{"formula": "GdSn3", "sg": "P4/mmm, #123", "case": "-1.5% uniaxial deformation along [110]", "xc": "DFT-r2SCAN", "density of states within about 0.4 eV of the Fermi level [states/eV per atom]": 0.501, "largest spin moment on one atom [μB]": 7.176, "energy relative to the unstrained cell [meV/atom]": 0.715, "uniaxial stress, positive in tension [GPa]": -0.677}